First-principles data

Q: What does HSE06 give for AuHf3 (No. 223) (remark: without LO-TO splitting)?
A: The top zone-centre optical mode is 210 1/cm.

Task: estimate the HSE06 result for InGaBP3 (Cm).
Answer: calculated band gap 1.20 eV

Q: What does PBEsol give for Nb3TaN4O4 (No. 8)?
A: The enthalpy of formation is -1.83 eV per atom.

Task: estimate the PBEsol result for Ni3Mo2NbTi6 (No. 65) (remark: doubtful: it relaxed to a cell whose proportions differ from the given one's by over 8%).
Answer: DOS near EF (about ±0.4 eV) 1.001 states/eV per atom, GH 55.30 GPa, Young's modulus (Voigt–Reuss–Hill average) 149.5 GPa, frequency of the highest optical mode at Γ in the computed cell 292.6 1/cm, enthalpy of mixing ΔH_mix from the P4/mmm end members Ti2NbNi and Ti2MoNi 8.201 meV per atom and Poisson's ratio (Voigt–Reuss–Hill average) 0.352